We ran r²SCAN on tetragonal FeCo2Pd3(102) surface [P4/mmm] and found that its surface energy per unit area is 1.92 J m⁻². We ran r²SCAN on tetragonal NiPtGe(111) surface [P4/nmm] (no spin) and found that its vacuum work function is 5.03 eV. When orthorhombic Sn4NbO6 [P21212] is calculated with r²SCAN, the total magnetic moment per atom is 0.00 μ_B/atom. We ran r²SCAN on hexagonal ScRe3N6(10-13) surface [P6322] (remark: may be polar) and found that its surface energy per unit area is 2.10 J m⁻². When RhTa2O6 [P42/mnm] is calculated with r²SCAN, the ΔE_f is -2.47 eV atom⁻¹. We ran r²SCAN on orthorhombic BeSiAs2(120) surface [Pna21] (remark: perhaps lowered by a distortion) and found that its surface energy per unit area is 0.84 J m⁻². When orthorhombic RbIn(CO3)(OH)2 [Cmcm] is calculated with derived from HSE06, and from the study of self-trapping (r²SCAN+rVV10, with the carrier's self-interaction removed), with any spin-orbit correction, the theoretical bandgap with any SOC correction, minus the depth of the hole polaron level is 3.26 eV. When B on Si's site in RaGeSi5N8 [Pmn21] is calculated with r²SCAN, against HSE06's band edges, the depth of the defect's deepest level from the nearer band edge is 1.76 eV and the energy of the defect's acceptor level (E_VBM = 0) is 2.03 eV. We ran HSE06 on orthorhombic Mg2Sc2Sn2O9 [Pbcn] and found that its theoretical min. direct gap is 5.48 eV, its density ρ is 4.99 g/cm^3 and its E_compound − E_competing phases is 61 meV/atom. We ran r²SCAN on the (10-10) surface of MgSc2Ga2O7 [P63mc] and found that its ionization potential is 5.74 eV. We ran HSE06 on NaSr4GdYAl(BO3)6 [P1] and found that its theoretical band gap E_g is 6.63 eV. When BaSrO2 [R-3m] is calculated with r²SCAN+rVV10, the incompressibility is 86 GPa. We ran r²SCAN+U on orthorhombic Sc4V3SiO16 [C222] and found that its average volume per atom is 11.6 Å³ per atom. We ran r²SCAN on hexagonal WReBe3Si [P63mc] and found that its average volume per atom is 10.6 Å³ per atom. When orthorhombic ordered In0.5Al0.5P(010) surface [Pmc21] is calculated with r²SCAN+rVV10, the ionization potential is 5.57 eV. We ran r²SCAN on monoclinic Nb10C7 [C2/m] and found that its shear modulus of elasticity is 137 GPa and its Young's modulus E is 345 GPa. We ran r²SCANh on rhombohedral Hf12N15H [R3] and found that its ΔE_f is -1.67 eV atom⁻¹. We ran PBEsol on orthorhombic LaYO2 [Pnma] and found that its ΔE_f is -2.89 eV atom⁻¹. We ran r²SCAN on triclinic Li6InN3 [P-1] and found that its theoretical min. direct gap is 1.80 eV. We ran r²SCAN on orthorhombic Ca2WTeO8 [Pnc2] and found that its density ρ is 5.24 g/cm^3, its E_compound − E_competing phases is 14 meV/atom and its cohesive energy is 5.50 eV atom⁻¹. We ran vdW-DF-cx on orthorhombic Bi2SeS2 [Pnma] and found that its average volume per atom is 25.4 Å³ per atom. When orthorhombic NiPd3AuHgAl3 [Amm2] is calculated with r²SCAN, the ΔE_f is -0.62 eV atom⁻¹. When triclinic BiSbO4 [P-1] is calculated with r²SCAN, the shear modulus of elasticity is 59 GPa and the Young's modulus E is 153 GPa. When monoclinic Rb2Mo3Tc3Sb3Se3 [Pm] (no spin) is calculated with r²SCAN+rVV10, the average volume per atom is 25.4 Å³ per atom. When a neutral Cu vacancy in Cu21W11Se4S40 [C2] (Cu-rich) is calculated with r²SCAN, the defect formation energy is 1.36 eV. When cubic BeAl2O4(100) surface [Fd-3m] is calculated with r²SCAN, the ionization potential is 6.48 eV. When monoclinic GaSi4C4N(211) surface [C2] is calculated with r²SCAN (remark: may be polar), the surface energy per unit area is 2.92 J m⁻². When cubic LaNiSi(100) surface [P213] (no spin) is calculated with r²SCAN, the vacuum work function is 3.40 eV. We ran r²SCAN on cubic CoCu6Ga8 [Pm-3m] and found that its shear modulus of elasticity is 33 GPa and its Young's modulus E is 90 GPa. When Cs2MgSnSe4 [I-42m] is calculated with r²SCAN+rVV10, the density ρ is 4.64 g/cm^3, the E_compound − E_competing phases is 11 meV/atom and the cohesive energy is 3.40 eV atom⁻¹. When triclinic BePtBr6 [P1] is calculated with HSE06, the theoretical min. direct gap is 2.30 eV and the theoretical fundamental gap including spin–orbit effects is 2.12 eV. When rhombohedral Bi2GeS4 [R-3m] is calculated with HSE06, the theoretical min. direct gap is 1.22 eV and the theoretical fundamental gap including spin–orbit effects is 0.74 eV.